DFT results

At the PBE level, PbPdSr$_4$ (No. 31) (-2.4% uniaxial strain along [010]) shows a cell length a of 5.388 Å, a b of 8.124 Å, a c lattice constant of 10.12 Å, a calculated density of 4.978 g/cm^3, a nearest-neighbor distance averaged over all atoms of 3.229 Å and a minimum distance from Pb to its nearest neighbors of 3.391 Å.